First-principles data

formula, symmetry, case, method, remark, result
(0001)-oriented β-Si3N4 capped with F and NH at respective areal densities of 6.0 and 6.0 per nm², -, "etch step (*N)2(*NH)SiF + HF(g) → (*N)(*NH)SiF2 + *NH (HF breaking the Si-N back bond (to *N)), computational cell spanning 1.50 nm² in the surface plane", r2SCAN+rVV10, not checked against measurements, reactant adsorption energy (negative if bound) -0.22 eV
Co replacing Al at the coincidence interface of IrAl(110) with O-terminated α-quartz SiO2(0001), -, "one impurity atom per 1.27 nm², near-coincidence match of 10:6 surface cells, in-plane rotation 0°, misfit accommodated by straining SiO2 1.4% and -0.6%", r²SCAN, "this method missed its lab check; an idealized interface, with no sites tried inside the SiO2; the partner has distorted; the host has moments that may be an artifact; the conductor would break within itself first; the fracture surfaces are metastable; the bare oxygen-rich face may have a lower form", "change in Griffith work of interfacial separation per solute atom (Rice-Wang, negative if embrittling), solute on the IrAl fracture surface -0.47 eV; solute effect on work of separation, ΔW_sep per unit area, solute on the IrAl cleavage surface -0.06 J/m^2"
unsupported 6-cation-layer (010) slab cleaved from ferroelectric o-HfO2 (Pca21), -, "polar axis ∥ c, double-sided H2O adsorption at 4 per 26 Å² per face", HSE06 on r2SCAN+rVV10 geometries, not checked against measurements; the bare film is only metastable; some molecules are loosely bound and turn easily; sensitive to the arrangement of H, shift in bulk-based ionization potential from the bare-slab value (averaged over both surfaces) 0.08 eV
Al4Sb3As, P-43m, "O on As's site, an ordered alloy", DD-RSH-CAM, -, minimum O–Al interatomic distance in charge state +1 1.92 Å; magnitude of the O displacement from its lattice site for defect charge +1 0.67 Å; minimum O–Al interatomic distance in charge state -1 1.85 Å; magnitude of the O displacement from its lattice site for defect charge -1 0.89 Å
otherwise clean GaP(001)-2×4 with mixed dimers, -, "reaction H2(g) + Cl* → H* + HCl(g) (exchange with a surface group; the molecule's H atom bonds to the surface group's Cl atom, and the rest of the molecule stays on the surface) at a surface Ga atom, a neighbouring P is H-terminated, 2.36 nm² supercell", rev-vdW-DF2//r2SCAN+rVV10, not checked against measurements, "reactant adsorption energy (negative if bound) -0.04 eV; ΔE from infinitely separated reactants to infinitely separated products 1.10 eV; energy change on going from infinitely separated reactants to surface-bound products, before any desorb 0.83 eV; gaseous product desorption energy 0.27 eV"
vitreous Sc2O3, -, "reaction Sc-O + HF → Sc-F + H-O of one molecule with one Sc-O bond, 2.11 Å bond (low-product choice), Sc attacked with 6 O neighbours, leaving O with 4 Sc neighbours at 101°, 104° and 113° to the bond", rev-vdW-DF2 on r2SCAN+rVV10 geometries, the same calculation in r2SCAN+rVV10 missed its lab check on reaction energies; a learned potential made the glass; other bonds change too; the search is unsure in glasses with a metal; the molecule falls apart with no barrier; the attacked bond doesn't fully break, "reaction energy ΔE referenced to the isolated molecule and the bare glass, negative if favorable -1.67 eV"
aqueous oxidation of the Ge-H bond of Ge(SiH3)3-H (a SiGe cluster model) by H2O2 with HF, -, "+3 explicit H2O, [preassociated etchant] = 1 M, one-step oxidation", LC-ωPBE-D3(BJ)/SMD//B3LYP-D4, "this method missed its lab check; the change with temperature is unreliable; B3LYP-D4 and ωB97M-V disagree, so the saddle may be misplaced; ωB97M-V's barriers for Ge and SiGe are far above those from measured etch rates", log10 of the per-bond transition state theory rate in s⁻¹ at 80 °C with 1 M preformed etchant complex -12.9
diffusion of the Ti self-interstitial along the (131) twin boundary in C54 TiSi2, -, "axes labelled shortest to longest as a, b, c", r²SCAN, not checked against measurements, segregation energy of the defect from the TiSi2 lattice interior (negative = trapped at the boundary) -0.96 eV
one adsorbed F atom on an Re(0001) substrate, -, -, transition-state theory on RPBE with r2SCAN+rVV10's prefactor, the same calculation in r2SCAN+rVV10 missed its lab check on barriers, "surface-diffusion hop rate per path, lowest-barrier direction, 25 °C 3.8e+10 s⁻¹; surface-diffusion hop rate per path, lowest-barrier direction, 100 °C 1.2e+11 s⁻¹; surface-diffusion hop rate per path, lowest-barrier direction, 250 °C 4.3e+11 s⁻¹"
"MFM capacitor at V = 0 (film: Pca21 Hf0.5Zr0.5O2 (001), both electrodes: W (110))", -, "8 cation planes thick, ordered alloy, bcc W strained to fit the film, single domain, polarization counted from cubic fluorite, with Ga in place of all the outermost cations and 1/2 O removed for each outermost cation at its top interface, polarized away from the top interface", LDA on r2SCAN+rVV10 geometries, the same calculation in HSE06 missed its lab check; an interface reacted, electron SBH at the interface on the tail side of the polarization vector 2.50 eV; φBn at the interface where P points from the film into the electrode 1.68 eV; hole SBH at the interface on the tail side of the polarization vector 1.49 eV; p-type Schottky barrier with polarisation pointing towards the interface 2.31 eV
cubic BN, -, "iron on the boron site, net magnetization 4 μB (q = +1), 5 μB (q = 0), metastable geometry for q = +1", r²SCAN, a lower electronic state was found; this method missed its lab check, (+1/0) CTL above the VBM 0.43 eV; (+1/0) CTL below the CBM 4.57 eV
α-cristobalite SiO2(101) with 4.9 single silanols per nm², -, "band of the bend of CH bonded to two C and Ru (the 2nd highest in wavenumber of 6 such; one mode per cell) at the reacting site before the step O-Ru(C5H5)(CO)2* + H2O → O-Ru(OH)(CO)2* + CpH (earlier: RuCpEt(CO)2 binds at O-H and loses Et as C2H6), 1.6 nm² cell", rev-vdW-DF2, such values missed their lab check in r2SCAN+rVV10, wave number (harmonic) 1241 cm^-1
bare Pt(111), -, "ordered monolayer of the alcohol C4H10O (R-OH → RO* + ½ H2, R = butyl), 5 molecules per nm², 1 per cell", rev-vdW-DF2, this kind of calculation missed its lab check; such tilts were far too large, tilt angle of the tails relative to the surface normal 31 degrees
Rh(EtCp)(chd) adsorbed on Rh(211) precovered with 1.1 (EtCp) per nm², -, "1.78 nm² cell, chd: 1,3-cyclohexadiene", rev-vdW-DF2, "an adsorbate's ring lies on the surface, and has nearly left its metal", Bader net charge Q_ads -0.30 e; adsorption-induced work function change -0.46 eV; largest harmonic frequency of the adsorbed species 3136 cm^-1
RhSi, #62, "freestanding (010) thin film (t = 0.77 nm), 5-layer slab at 300 K, current in the [100] direction", PBEsol + non-self-consistent spin-orbit coupling on rescaled r2SCAN geometries, not checked against measurements; functionals differ widely on its moments, "width-normalised Sharvin conductance GSh/W 3.07 G₀/nm; ballistic conductance per unit cross-sectional area 0.309 ×10¹⁵ S/m²; ballistic conductance per area normalized to the bulk value 2.62; conductivity ratio σ/σ_bulk assuming equal, constant relaxation times 3.20"
clean β-Ga2O3(010) surface, -, "C atom (bonded to 3 H and N; one of 8 alike) of intact adsorbed Hf(NMe2)4, surface coverage 0.73 nm⁻²", r2SCAN ΔSCF on r2SCAN+rVV10 geometries, "not checked against measurements; the surface is metastable, as it has a lower form; partly dissociated, with a bond stretched by over 18%; a bond of the surface opens", "C 1s CLS referenced to C bonded to 3 H and N in free Hf(NMe2)4, average of 8 like atoms 0.50 eV; ground-state (initial-state) contribution to the C 1s binding-energy shift relative to C bonded to 3 H and N in gaseous Hf(NMe2)4, averaged over 8 such atoms 1.61 eV; final-state (screening) contribution to the C 1s core-level shift relative to C bonded to 3 H and N in gaseous Hf(NMe2)4, a mean over 8 such atoms -1.11 eV"